First-principles data

HISS gives tetragonal VNi₆Bi (P4/mmm, tetragonal) (under biaxial strain of -1% in the (001) plane) a calculated bandgap energy of 0.00 eV.